First-principles data

formula, symmetry, case, functional, result
CdZnTe2, "P-4m2, #115", -, r2SCAN meta-GGA, calculated band gap 1.34 eV
WMo2Si6, "C222, #21", uniaxial strain ε = +2% along [100], optB88-vdW, calculated band gap 0.00 eV
CaMgNH, Imma, -, r2SCAN meta-GGA, energy relative to the I-4m2 ordering -111.7 meV atom⁻¹
HfNbSe4, -, "sheet, lattice fixed to that of HfVSe4", DFT (PBEsol), vacuum work function 5.01 eV